Simulation summary

With PBEsol with a finer k-mesh on r²SCAN+rVV10 geometries, we obtain for a (001)-oriented SrRuO₃/P4mm-PbTiO₃/SrRuO₃ heterostructure with SrO-terminated electrodes under short-circuit boundary conditions (17 cation planes thick, ending in TiO2, cubic perovskite SrRuO3 strained to fit the film, abrupt single-domain model, with Zr in place of all the outermost cations at its top interface, at the bottom electrode) (remark: the same calculation in r2SCAN+rVV10 missed its lab check; sensitive to spin; a band edge is near the Fermi level in r2SCAN+rVV10, so carriers may spill into the film; carriers spilled into the film in r2SCAN+rVV10, so barriers and fields reflect a pinned band edge, not the interface; includes any change in the interface's bonding) a switching-induced shift of the electron injection barrier (P away from minus toward the electrode) of 1.63 eV. With harmonic transition-state theory on RPBE//rev-vdW-DF2, we obtain for the reaction cyclo[CH(SiCl3)CHCHCHCH]* → (Cp)* + SiCl3* on Si-terminated TiSi(210) (axes b < c < a) (remark: the reactant is unbound in this method, so this means little) a log10 of the forward rate constant in s⁻¹ at 200 °C of 0.2, a log10 of the forward rate constant in s⁻¹ at 300 °C of 2.2 and a log10 of the forward rate constant in s⁻¹ at 400 °C of 3.7.